First-principles data

Q: What does r2SCAN ΔSCF on HSE06 geometries give for an added F atom (bonded to 1 H at 0.94 Å; 1.7 Å into the amorphous SiO2 from the interface at the Si face (0001) of 4H-SiC) at a regular C-C bond with added F (charge +1; 0.2 Å into the 4H-SiC from the interface at the Si face (0001) of 4H-SiC) in a stack of SiO₂/4H-SiC (polar faces, model 4) (remark: atoms' shifts narrowly missed their lab check; one small model of the interface; the passivant doesn't stay bonded at the defect; a bond of the stack has broken; the named bond stays whole, and another breaks)?
A: The F 1s BE (vs. 4H-SiC VBM, calibrated to one measured line) is 685.28 eV.

Q: What does r2SCAN ΔSCF on r2SCAN+rVV10 geometries give for an F atom (in F5W; bonded to W; F-W 1.88 Å) of the adsorbed product of the step WF6 → WF5* + F* on clean GaN(101̄0) (coverage 1.01 per nm²) (remark: its lab check passed, but had no case like this; the product may have lower forms; less sure, as electrons probably drifted into a level that the hole pulls down)?
A: The F 1s core-level binding energy (CLBE, from the surface's pre-adsorption vacuum level, aligned to one measured peak) is 689.50 eV.

Task: estimate the r2SCAN ΔSCF on r2SCAN+rVV10 geometries result for an F atom (in BF2; bonded to B) of reacted BF3 (split into BF2 (on N and Si) and F (on Si)) on clean (0001) surface of β-Si₃N₄ (coverage 0.67 per nm²) (remark: its lab check passed, but had no case like this; the surface is metastable, as it has a lower form; other products may be lower).
Answer: F 1s core-level binding energy (CLBE, from the surface's pre-adsorption vacuum level, aligned to one measured peak) 693.79 eV

Q: What does r2SCAN ΔSCF on r2SCAN+rVV10 geometries give for an F atom (bonded to Hf of the surface) of reacted NF3 (split into FNO (with O from the slab, with no bond to the surface) and 2 × F (on Hf)) on HfO₂(1̄11) (monoclinic, hydroxylated, 2.3 terminal OH + 2.3 bridging OH + 2.3 H₂O per nm²) (coverage 0.76 per nm²) (remark: its lab check passed, but had no case like this; other products may be lower)?
A: The F 1s core-level binding energy (CLBE, from the surface's pre-adsorption vacuum level, aligned to one measured peak) is 688.56 eV.

Q: What does PBEsol ΔSCF on r2SCAN+rVV10 geometries give for a surface F atom (bonded to Zr of the adsorbate; 0.7 Å above the adsorbate-free surface's top heavy atom) beside reacted ZrCp(NMe2)3 (split into C9H17FN2Zr (with F from the slab, with no bond to the surface) and C2H6N (on Si)) on F-terminated α-cristobalite SiO₂(101) (4.9 F/nm²) (coverage 0.61 per nm²) (remark: its lab check passed, but had no case like this; other products may be lower)?
A: The F 1s core-level binding energy (CLBE, from the surface's pre-adsorption vacuum level, aligned to one measured peak) is 689.75 eV.

Task: estimate the r2SCAN ΔSCF on r2SCAN+rVV10 geometries result for an F atom (bonded to C; one of 6 alike) of intact adsorbed hexafluoroacetylacetone (enol) on clean In₀.₅Ga₀.₅As(110) (coverage 0.69 per nm²) (remark: its lab check passed, but had no case like this; the alloy is an ordered stand-in).
Answer: F 1s core-level binding energy (CLBE, from the surface's pre-adsorption vacuum level, aligned to one measured peak) 692.61 eV

Q: What does HSE06 ΔSCF on r2SCAN+rVV10 geometries give for an F atom (bonded to Si of the surface; one of 2 alike) of reacted SF4 (split into F2S (with no bond to the surface) and 2 × F (on Si)) on Si(100)-(2×1), with one OH and one H on each dimer, and every OH on the same side of the row (coverage 0.85 per nm²) (remark: its lab check passed, but had no case like this; the surface is metastable, as it has a lower form; other products may be lower)?
A: The F 1s core-level binding energy (CLBE, from the surface's pre-adsorption vacuum level, aligned to one measured peak) is 690.26 eV.

Q: What does PBEsol ΔSCF on r2SCAN+rVV10 geometries give for an F atom (bonded to Mo; one of 3 alike) of intact adsorbed MoF6 on fluorinated wurtzite ZnO(10-10), with 11.9 F per nm² (coverage 0.75 per nm²) (remark: its lab check passed, but had no case like this; the surface is metastable, as it has a lower form; partly dissociated, with a bond stretched by over 18%; at best metastable, as a reacted form is lower; a bond of the surface opens; less sure, as electrons probably drifted into a level that the hole pulls down)?
A: The F 1s core-level binding energy (CLBE, from the surface's pre-adsorption vacuum level, aligned to one measured peak) is 691.47 eV.

Q: What does r2SCAN ΔSCF on r2SCAN+rVV10 geometries give for an F atom (bonded to C, and to Ti of the surface) of intact adsorbed octafluorocyclobutane on bare anatase TiO2(101) (coverage 0.86 per nm²) (remark: its lab check passed, but had no case like this)?
A: The F 1s core-level binding energy (CLBE, from the surface's pre-adsorption vacuum level, aligned to one measured peak) is 694.03 eV.

Q: What does r2SCAN ΔSCF on HSE06+D3(BJ) geometries give for an added F atom (bonded to 2 W at 2.09 to 2.14 Å with an angle of 96°; 2.0 Å into the monolayer WSe2 from the interface) at a Se vacancy with added 2 F (charge -2; 1.2 Å into the monolayer WSe2 from the interface) in a stack of a-HfO₂ on monolayer WSe₂ (remark: atoms' shifts narrowly missed their lab check; one small model of the interface)?
A: The F 1s BE with respect to the VBM of monolayer WSe₂ (calibrated to one measured peak) is 683.40 eV.

Task: estimate the r2SCAN ΔSCF on HSE06 geometries result for an added F atom (bonded to 3 In at 2.20 to 2.27 Å; 6.8 Å into the amorphous In3GaZn2O8 from the other interface) at an O vacancy with added 2 F (charge 0; 6.6 Å into the amorphous In3GaZn2O8 from the interface) in a stack of amorphous Al2O3 on amorphous In3GaZn2O8 (remark: atoms' shifts narrowly missed their lab check; one small model of the interface; includes a wider rearrangement of the stack).
Answer: F 1s core-electron binding energy (CEBE) relative to Ev of amorphous In₃GaZn₂O₈, after one-point calibration to experiment 683.23 eV

Task: estimate the r2SCAN ΔSCF on r2SCAN+rVV10 geometries result for an F atom (in F5W; bonded to W, and to Co of the surface; F-W 1.95 Å, F-surface Co 2.14 Å; one of 2 alike) of the adsorbed product of the step WF6 → WF5* + F* on bare Co(0001) slab (coverage 1.19 per nm²) (remark: its lab check passed, but had no case like this; the product may have lower forms).
Answer: F 1s core-level binding energy (CLBE, Fermi-level reference, aligned to one measured peak) 684.33 eV

Q: What does HSE06 ΔSCF on r2SCAN+rVV10 geometries give for an F atom (bonded to C, and to Zr of the surface) of intact adsorbed CF4 on clean (1̄11)-oriented monoclinic ZrO₂ surface (coverage 0.75 per nm²) (remark: its lab check passed, but had no case like this)?
A: The F 1s core-level binding energy (CLBE, from the surface's pre-adsorption vacuum level, aligned to one measured peak) is 694.82 eV.

Task: estimate the LAK ΔSCF on r2SCAN geometries result for an added F atom (bonded to 1 Al at 1.71 Å and 1 Ta at 2.18 Å with an angle of 141°; 2.0 Å into the amorphous Al2O3 from the electrode's outer plane) at interstitial F (2.0 Å into the amorphous Al2O3 from the electrode's outer plane) in a stack of a-Al₂O₃ between two TaN(001) contacts (4.8 extra O/nm²) (remark: atoms' shifts narrowly missed their lab check; one small model of the interface; the stack has a lower, rebuilt form; the oxide's binding energies are probably too high).
Answer: F 1s XPS peak position in binding energy (EF = 0, calibrated to one measured peak) 686.49 eV

Q: What does r2SCAN ΔSCF on r2SCAN+rVV10 geometries give for an F atom (bonded to Al of the surface; the lower in binding energy of 2 such; one of 2 alike) of reacted hexafluorobutadiene (split into 3 × F (on Al) and C4F3 (on Al and N)) on clean AlN(101̄0) (coverage 1.08 per nm²) (remark: its lab check passed, but had no case like this; other products may be lower)?
A: The F 1s core-level binding energy (CLBE, from the surface's pre-adsorption vacuum level, aligned to one measured peak) is 688.85 eV.

Task: estimate the HSE06 ΔSCF on r2SCAN+rVV10 geometries result for an F atom (in F5W; bonded to W; F-W 1.89 Å) of the adsorbed product of the step WF6 → WF5* + F* on clean InAs(110) (coverage 0.64 per nm²) (remark: its lab check passed, but had no case like this; the product may have lower forms; less sure, as electrons probably drifted into a level that the hole pulls down).
Answer: F 1s core-level binding energy (CLBE, from the surface's pre-adsorption vacuum level, aligned to one measured peak) 689.09 eV

Q: What does r2SCAN ΔSCF on r2SCAN+rVV10 geometries give for a surface F atom (bonded to Sn, and to Mo of the adsorbate; level with the adsorbate-free surface's top heavy atom) beside reacted MoO2Cl2 (turned into Cl2FMoO2 (with F from the slab, on F and Sn)) on rutile SnO₂ (110) surface after fluorination (4.7 × 10¹⁴ terminal and 4.7 × 10¹⁴ bridging F atoms/cm²) (coverage 0.78 per nm²) (remark: its lab check passed, but had no case like this; other products may be lower)?
A: The F 1s core-level binding energy (CLBE, from the surface's pre-adsorption vacuum level, aligned to one measured peak) is 691.60 eV.

Task: estimate the r2SCAN ΔSCF on HSE06 geometries result for an added F atom (bonded to 1 Si at 1.61 Å; 2.1 Å into the amorphous SiO2 from the interface) at an O vacancy with added 2 F (charge 0; 1.8 Å into the amorphous SiO2 from the interface) in a stack of amorphous SiO2 on amorphous InGaZnO4 (model 2) (remark: atoms' shifts narrowly missed their lab check; one small model of the interface).
Answer: F 1s core-electron binding energy (CEBE) relative to Ev of amorphous InGaZnO₄, after one-point calibration to experiment 684.90 eV

Q: What does PBEsol ΔSCF on r2SCAN+rVV10 geometries give for an F atom (bonded to 2 Ga of the surface) of reacted MoF6 (split into F4Mo (on Ga and O) and 2 × F (on Ga)) on clean (010) surface of β-Ga₂O₃ (coverage 0.73 per nm²) (remark: its lab check passed, but had no case like this; the surface is metastable, as it has a lower form; other products may be lower)?
A: The F 1s core-level binding energy (CLBE, from the surface's pre-adsorption vacuum level, aligned to one measured peak) is 691.20 eV.